With DFT-r2SCAN, we obtain for CaAl₂SiO₆ (C2) (remark: signs depend on the cell's orientation) a piezoelectric coefficient d14 of 1.2 pC/N, a piezoelectric coefficient d16 of -1.2 pC/N, a piezoelectric coefficient d21 of 0.7 pC/N, a piezoelectric coefficient d22 of 0.2 pC/N, a piezoelectric coefficient d23 of -0.8 pC/N and a piezoelectric coefficient d25 of 0.7 pC/N.
With r2SCAN+rVV10 and r2SCAN, we obtain for Sb₂TeS₂ (R3m) (remark: signs depend on the cell's orientation) a piezoelectric coefficient d15 of -134 pC/N, a piezoelectric coefficient d22 of 88.3 pC/N, a piezoelectric coefficient d31 of 1.5 pC/N and a piezoelectric coefficient d33 of -20.6 pC/N.
With r2SCAN+U and HSE06, we obtain for V₄Mo₂O₁₃ (P1) (remark: signs depend on the cell's orientation) a piezoelectric coefficient d21 of 0.3 pC/N, a piezoelectric coefficient d22 of -1.4 pC/N, a piezoelectric coefficient d23 of 0.4 pC/N, a piezoelectric coefficient d24 of 0.4 pC/N, a piezoelectric coefficient d25 of 0.3 pC/N and a piezoelectric coefficient d26 of -1.8 pC/N.
With DFT-r2SCAN, we obtain for BaSrMo₂O₈ (I4̄m2) (remark: signs depend on the cell's orientation) a piezoelectric coefficient d15 of 3.3 pC/N and a piezoelectric coefficient d31 of 0.1 pC/N.
Calculations on CrSO₄·3H₂O (Cc) with r2SCAN+U and HSE06 (remark: signs depend on the cell's orientation) yield a piezoelectric coefficient d31 of 2.7 pC/N, a piezoelectric coefficient d32 of 2.3 pC/N, a piezoelectric coefficient d33 of -7.9 pC/N and a piezoelectric coefficient d35 of -8.2 pC/N.
With DFT-r2SCAN, we obtain for chalcopyrite-type NaPN₂ (remark: signs depend on the cell's orientation) a piezoelectric coefficient d14 of 3.0 pC/N and a piezoelectric coefficient d36 of 22.6 pC/N.
Calculations on Gd₃Lu₁₃O₂₄ (C2) with r2SCAN and HSE06 (remark: signs depend on the cell's orientation) yield a piezoelectric coefficient d14 of -0.1 pC/N, a piezoelectric coefficient d16 of -0.8 pC/N, a piezoelectric coefficient d21 of -0.2 pC/N, a piezoelectric coefficient d22 of -0.1 pC/N, a piezoelectric coefficient d23 of 0.1 pC/N and a piezoelectric coefficient d25 of 0.1 pC/N.
With DFT-r2SCAN, we obtain for Cu2CdSiTe2S2 (C2) (remark: signs depend on the cell's orientation) a piezoelectric coefficient d14 of 1.0 pC/N, a piezoelectric coefficient d16 of 3.2 pC/N, a piezoelectric coefficient d21 of 2.1 pC/N, a piezoelectric coefficient d22 of 1.4 pC/N, a piezoelectric coefficient d23 of -2.3 pC/N and a piezoelectric coefficient d25 of 0.1 pC/N.
With r2SCAN+rVV10 and r2SCAN, we obtain for P2TeSe6 (R3) (remark: signs depend on the cell's orientation) a piezoelectric coefficient d11 of -3.8 pC/N, a piezoelectric coefficient d14 of 52.0 pC/N, a piezoelectric coefficient d15 of -19.5 pC/N, a piezoelectric coefficient d22 of 22.8 pC/N, a piezoelectric coefficient d31 of 0.5 pC/N and a piezoelectric coefficient d33 of -4.7 pC/N.
Calculations on FeV₃O₈ (Cm) with r2SCAN+U and HSE06 (remark: signs depend on the cell's orientation) yield a piezoelectric coefficient d31 of -1.3 pC/N, a piezoelectric coefficient d32 of 0.3 pC/N, a piezoelectric coefficient d33 of -5.0 pC/N and a piezoelectric coefficient d35 of 2.2 pC/N.
With r2SCAN+rVV10 and r2SCAN, we obtain for wurtzite MgSe (P63mc) (remark: signs depend on the cell's orientation) a piezoelectric coefficient d15 of -10.5 pC/N, a piezoelectric coefficient d31 of -5.2 pC/N and a piezoelectric coefficient d33 of 11.1 pC/N.
Calculations on Ca₅Co₂Sc₂O₁₂ (C2) with r2SCAN+U and HSE06 (remark: signs depend on the cell's orientation) yield a piezoelectric coefficient d14 of 0.6 pC/N, a piezoelectric coefficient d16 of -1.5 pC/N, a piezoelectric coefficient d21 of 0.2 pC/N, a piezoelectric coefficient d22 of 0.2 pC/N, a piezoelectric coefficient d23 of 0.3 pC/N and a piezoelectric coefficient d25 of -0.5 pC/N.
Calculations on Zr₂ON₂ (P1) with DFT-r2SCAN (remark: signs depend on the cell's orientation) yield a piezoelectric coefficient d21 of -0.3 pC/N, a piezoelectric coefficient d22 of -0.1 pC/N, a piezoelectric coefficient d23 of 0.6 pC/N, a piezoelectric coefficient d24 of -0.1 pC/N, a piezoelectric coefficient d25 of -0.4 pC/N and a piezoelectric coefficient d26 of 0.3 pC/N.
Calculations on Mn₆OF₁₁ (Cm) with r2SCAN+U and HSE06 (remark: signs depend on the cell's orientation) yield a piezoelectric coefficient d31 of -0.9 pC/N, a piezoelectric coefficient d32 of -1.7 pC/N, a piezoelectric coefficient d33 of 4.2 pC/N and a piezoelectric coefficient d35 of 2.3 pC/N.
With r2SCAN+U and HSE06, we obtain for Sr₃Co₂TaO₉ (C2) (remark: signs depend on the cell's orientation) a piezoelectric coefficient d14 of -30.9 pC/N, a piezoelectric coefficient d16 of -49.4 pC/N, a piezoelectric coefficient d21 of 0.2 pC/N, a piezoelectric coefficient d22 of -1.0 pC/N, a piezoelectric coefficient d23 of 1.0 pC/N and a piezoelectric coefficient d25 of 4.0 pC/N.
Calculations on AgIn₂SbO₆ (R3) with DFT-r2SCAN (remark: signs depend on the cell's orientation) yield a piezoelectric coefficient d11 of -2.3 pC/N, a piezoelectric coefficient d14 of 4.1 pC/N, a piezoelectric coefficient d15 of 4.1 pC/N, a piezoelectric coefficient d22 of 0.5 pC/N, a piezoelectric coefficient d31 of 0.7 pC/N and a piezoelectric coefficient d33 of -3.7 pC/N.
With r2SCAN and HSE06, we obtain for Sm₃MnGaS₇ (P6₃) (remark: signs depend on the cell's orientation) a piezoelectric coefficient d14 of -0.5 pC/N, a piezoelectric coefficient d15 of 1.7 pC/N, a piezoelectric coefficient d31 of 9.0 pC/N and a piezoelectric coefficient d33 of -26.8 pC/N.
With r2SCAN+rVV10 and r2SCAN, we obtain for CaSn₃S₄ (Pm) (remark: signs depend on the cell's orientation) a piezoelectric coefficient d31 of 9.1 pC/N, a piezoelectric coefficient d32 of -4.6 pC/N, a piezoelectric coefficient d33 of -5.7 pC/N and a piezoelectric coefficient d35 of 12.7 pC/N.
Calculations on V₆O₇F₅ (P1) with r2SCAN+U and HSE06 (remark: signs depend on the cell's orientation) yield a piezoelectric coefficient d11 of 1.4 pC/N, a piezoelectric coefficient d12 of -1.5 pC/N, a piezoelectric coefficient d13 of 0.0 pC/N, a piezoelectric coefficient d14 of -0.2 pC/N, a piezoelectric coefficient d15 of -2.1 pC/N and a piezoelectric coefficient d16 of -1.5 pC/N.
With DFT-r2SCAN, we obtain for SmPO₄ (P6₄22) (remark: signs depend on the cell's orientation) a piezoelectric coefficient d14 of 0.9 pC/N.
With DFT-r2SCAN, we obtain for MgCdS₂ (P3m1) (remark: signs depend on the cell's orientation) a piezoelectric coefficient d15 of 11.5 pC/N, a piezoelectric coefficient d22 of -1.3 pC/N, a piezoelectric coefficient d31 of 4.9 pC/N and a piezoelectric coefficient d33 of -9.7 pC/N.
With DFT-r2SCAN, we obtain for half-Heusler TiRhSb (remark: signs depend on the cell's orientation) a piezoelectric coefficient d14 of -13.8 pC/N.
Calculations on Ca8PtN4 (F-43m) with DFT-r2SCAN (remark: signs depend on the cell's orientation) yield a piezoelectric coefficient d14 of -19.4 pC/N.
With DFT-r2SCAN, we obtain for CaGeSeO₆ (P312) (remark: signs depend on the cell's orientation) a piezoelectric coefficient d14 of -0.5 pC/N and a piezoelectric coefficient d22 of 0.7 pC/N.